- Al1 B2 Co2 (Cmmm), (111)-oriented surface: RPBE adsorption energy of N by RPBE -0.62 eV
- Al2 Fe3 Ga1 (P4/mmm), (110)-oriented surface: RPBE adsorption energy of N by RPBE -0.71 eV
- Ag8 Ca19 N7 (Fm-3m), (100)-oriented surface: RPBE adsorption energy of N by RPBE 0.07 eV
- Mn4Sb3Te (P-6m2), (0001) surface: RPBE adsorption energy of N by RPBE 0.61 eV
- Ba2 Cu1 Zn1 (P6<sub>3</sub>/mmc), (0001)-oriented surface: RPBE adsorption energy of N by RPBE -0.30 eV
- Al4 Co1 Cu3 (P4/mmm), (104)-oriented surface: RPBE adsorption energy of N by RPBE 0.25 eV
- eta-Hf3N2 (R-3m), (01-15) surface: RPBE adsorption energy of N by RPBE -2.67 eV
- Mn3Ga4 (C2/m), (11-2) surface: RPBE adsorption energy of N by RPBE 0.05 eV
- antiperovskite Co<sub>3</sub>InN, (100)-oriented surface: RPBE adsorption energy of N by RPBE 0.81 eV
- As2 Pt2 Sr1 (P2<sub>1</sub>/c), (30-2)-oriented surface: RPBE adsorption energy of N by RPBE 1.14 eV
- Hf1 Mn9 Zr2 (P3m1), (10-10)-oriented surface: RPBE (remark: relaxed again to a volume 10% smaller than its try's) adsorption energy of N by RPBE -2.04 eV
- TiNb2C2 (C2/c), (10-1) surface: RPBE adsorption energy of N by RPBE -3.13 eV
- GdNiGa3Ge (I4mm), (001) surface: RPBE adsorption energy of N by RPBE 0.06 eV
- Hf3GeN (Cmcm), (130) surface: RPBE adsorption energy of N by RPBE -2.26 eV
- Al8 Mn4 U1 (I4/mmm), (110)-oriented surface: RPBE adsorption energy of N by RPBE -0.34 eV
- antiperovskite Eu<sub>3</sub>PbO, (100)-oriented surface: RPBE adsorption energy of N by RPBE -0.55 eV